Calculations on zinc telluride with LDA yield a calculated direct band gap of 1.014 eV. In the lab, it shows a band gap of 2.26 eV (cubic, 300 K).